First-principles data

Mn1 N3 Np2 in Immm
functional: r²SCAN
density of states at the Fermi level: 0.30 per eV per atom

NpCm$_{2}$O$_{6}$ in P-3m1
functional: r²SCAN
energy offset ΔE to the next same-spin valence band: 0.00 eV